DFT results

crystal	system	functional	remark	r$_{min}$(Re–F), charge state q = +1 [angstrom]	off-center displacement of Re (charge state +1) [angstrom]	r$_{min}$(Re–F), charge state q = 0 [angstrom]	off-center displacement of Re (charge state 0) [angstrom]	r$_{min}$(Re–F), charge state q = -1 [angstrom]	off-center displacement of Re (charge state -1) [angstrom]
alpha-AlF$_3$	rhenium dopant on an aluminum site (ReAl)	DD-RSH-CAM	this charge state isn't settled	1.91	0.00	1.96	0.01	2.05	0.01